Calculated properties

Calculations on bismuth telluride in P$\bar{3}$m1 (+1% (0001) biaxial strain) with mBEEF yield a harmonic mean of the directional hole effective masses of 0.418 m0. In the lab, unstrained Bi2Te3 (R-3m) shows a hole mass of 0.2 m_e (300 K).

With PET-OMAD-S (machine-learned potential), we obtain for LaPdSi2 in Cmcm a modulus of rigidity (Hill average) of 45.76 GPa, a polycrystalline Young's modulus (Hill) of 119.9 GPa, a ν (Hill average) of 0.310, an isotropic aggregate V$_{P}$ of 5.041 km/s, an aggregate shear-wave velocity V$_{S}$ of 2.645 km/s and an elastic-constant Debye temperature T$_{D}$ of 329.3 K.

Calculations on InGa$_{4}$PAs$_{4}$ in R3m with PBEsol yield an atomic volume of 23.2 Å³ per atom.

Calculations on C$_{2}$H$_{8}$BrN in C2/m (constrained to the C$_{2}$H$_{8}$IN lattice) with HSE06+D3 yield an electron effective mass m* of 0.86 m0.

With HSE06, we obtain for V$_{6}$NiP in Pm$\bar{3}$ a density of states within about 0.4 eV of the Fermi energy of 0.524 states/eV per atom, a DOS spin polarization near E$_{F}$ of 3.41 % and a maximum site-projected spin moment of 0.661 μB.

Calculations on SnHg$_{3}$S$_{4}$ in P$\bar{4}$3m (+2% (001) biaxial strain) with CAM-B3LYP+SOC yield a computed energy gap of 3.31 eV.

Calculations on CdZn$_{4}$S$_{2}$Se$_{3}$ in Imm2 ((100)-plane biaxial strain: -3%, cell clamped out of plane) with HSE06 yield an average nearest-neighbour interatomic distance of 2.378 Å, a shortest Se–neighbor distance in the first coordination shell of 2.406 Å and a longest Se bond length in the first coordination shell of 2.575 Å.

With optPBE-vdW, we obtain for In$_{3}$Ag$_{2}$Co$_{2}$Sb$_{3}$ in P3m1 a computed energy gap of 0.00 eV.

With AM05+SOC, we obtain for Hf$_{2}$VS$_{6}$ in R$\bar{3}$ (at 3 gigapascals) a computed energy gap of 0.00 eV.

Calculations on In4AlN3As2 in Cm with PBEsol yield an atomic volume of 18.4 Å³ per atom.

Calculations on ScBiO$_{2}$ in R$\bar{3}$m with PBEsol yield a density of states within about 0.2 eV of the Fermi energy of 0.128 states/eV per atom.

Calculations on BaSn$_{2}$O$_{5}$ in C2/m with PET-OMat-S (machine-learned potential) yield a modulus of rigidity (Hill average) of 41.80 GPa, a polycrystalline Young's modulus (Hill) of 107.8 GPa, a ν (Hill average) of 0.289, an isotropic aggregate V$_{P}$ of 4.824 km/s, an aggregate shear-wave velocity V$_{S}$ of 2.627 km/s and an elastic-constant Debye temperature T$_{D}$ of 349.3 K.